| formula | system | functional | distance from the Y atom to its nearest neighbour, S (charge -1) [Å] | displacement of the Y atom from the lattice site (charge -1) [Å] | distance from the Y atom to its nearest neighbour, S (charge -3) [Å] | displacement of the Y atom from the lattice site (charge -3) [Å] |
|---|---|---|---|---|---|---|
| 3R-moly disulfide | Y_Mo | HSE | 2.59 | 0.01 | 2.59 | 0.02 |